First-principles data

optB86b-vdW gives ruthenium-site palladium (Pd_Ru) in YRuSi in P4/nmm, no. 129 (substitution level 1/8) a density of states within about 0.4 eV of the Fermi level of 0.620 states/eV per atom.

GGA-PBEsol gives NiCoAl5 in P4/mmm, no. 123 a density of states within about 0.4 eV of the Fermi level of 0.351 states/eV per atom.